Simulation summary

ωB97M-V//ωB97X-D3(BJ) gives gaseous Co(SiH3)(CO)2 (name: dicarbonyl(silyl)cobalt) (remark: not checked against measurements; a ground state's spin is unsure; spin-contaminated) a vertical ionization potential of 8.17 eV and an electron affinity (vertical) of 1.14 eV. r2SCAN-D4//ωB97X-D3(BJ) predicts that gaseous ReOBr (name: bromooxorhenium) (remark: not checked against measurements) has a vertical ionization potential of 8.68 eV, an adiabatic ionisation potential (AIP) of 8.66 eV, an electron affinity (vertical) of 1.71 eV and an adiabatic electron affinity (EA_a) of 1.97 eV. CCSD(T)//ωB97X-D3(BJ) predicts that gaseous Ni(CO)3 (name: tricarbonylnickel) (remark: not checked against measurements; a large triples correction) has a vertical ionization potential of 8.73 eV. B2GP-PLYP-D3(BJ)//ωB97X-D3(BJ) predicts that gaseous BaH (name: barium monohydride) (remark: not checked against measurements) has a vertical ionization potential of 4.79 eV, an adiabatic ionisation potential (AIP) of 4.76 eV, an electron affinity (vertical) of 0.67 eV, an adiabatic electron affinity (EA_a) of 0.71 eV and a vertical detachment energy of the anion of 0.72 eV. PBE0-D3(BJ)//ωB97X-D3(BJ) gives gaseous MoCp2(OH)2 (name: bis(cyclopentadienyl)dihydroxomolybdenum) (remark: not checked against measurements) a vertical ionization potential of 6.39 eV and an adiabatic ionisation potential (AIP) of 6.05 eV. r2SCAN-D4//ωB97X-D3(BJ) predicts that gaseous Fe(CO)(NO)2 (name: carbonyldinitrosyliron) (remark: not checked against measurements) has a vertical ionization potential of 8.03 eV, an adiabatic ionisation potential (AIP) of 7.79 eV, an electron affinity (vertical) of 1.55 eV, an adiabatic electron affinity (EA_a) of 1.76 eV and a vertical detachment energy of the anion of 1.75 eV. CCSD(T)//ωB97X-D3(BJ) gives gaseous GeF(NH2)2 (name: diamidofluorogermanium) (remark: not checked against measurements) a vertical ionization potential of 8.52 eV, an adiabatic ionisation potential (AIP) of 7.05 eV, an electron affinity (vertical) of 1.45 eV, an adiabatic electron affinity (EA_a) of 2.18 eV and a vertical detachment energy of the anion of 3.10 eV. PBE0-D3(BJ)//ωB97X-D3(BJ) gives gaseous Al(acac) (name: (acetylacetonato)aluminium) (remark: not checked against measurements) a vertical ionization potential of 7.17 eV, an adiabatic ionisation potential (AIP) of 6.67 eV, an electron affinity (vertical) of 0.37 eV, an adiabatic electron affinity (EA_a) of 0.74 eV and a vertical detachment energy of the anion of 1.07 eV. CCSD(T)//ωB97X-D3(BJ) predicts that gaseous InEt3 (name: triethylindium) (remark: not checked against measurements) has a vertical ionization potential of 8.39 eV, an adiabatic ionisation potential (AIP) of 7.48 eV, an adiabatic electron affinity (EA_a) of 0.39 eV and a vertical detachment energy of the anion of 1.06 eV. r2SCAN-D4//ωB97X-D3(BJ) gives gaseous LaCp (name: (cyclopentadienyl)lanthanum) (remark: not checked against measurements; a ground state's spin is unsure; not a one-electron transition, so may not be a spectrum's first strong band) a vertical ionization potential of 4.96 eV. PBE0-D3(BJ)//ωB97X-D3(BJ) predicts that gaseous Cr(PF3) (name: (trifluorophosphine)chromium) (remark: not checked against measurements) has a vertical ionization potential of 6.31 eV, an adiabatic ionisation potential (AIP) of 6.15 eV, an electron affinity (vertical) of 0.24 eV, an adiabatic electron affinity (EA_a) of 0.64 eV and a vertical detachment energy of the anion of 0.75 eV. PBE0-D3(BJ)//ωB97X-D3(BJ) gives gaseous Mo(NtBu)Br2 (name: dibromo(tert-butylimido)molybdenum) (remark: not checked against measurements) a vertical ionization potential of 7.97 eV, an adiabatic ionisation potential (AIP) of 7.72 eV and an electron affinity (vertical) of 1.35 eV.